DFT results

According to CHGNet 0.3.0 (machine-learned potential), Ba2IrPtO6 (Fm-3m) (remark: without LO-TO splitting) has a highest zone-center phonon frequency of 525 cm-1.
At the r2SCAN meta-GGA level, hexagonal MoNi₃ (P6₃/mmc) shows a density of 9.724 g/cm³, a mean distance to the nearest neighbour of 2.513 Å, a lattice constant a of 5.032 Å, a lattice constant c of 4.237 Å and a mean distance from the Ni site to its 12 nearest neighbours of 2.542 Å.